* lithium hexafluoroniobate (P4_2/m, #84): r²SCAN V/N 15.8 Å³ per atom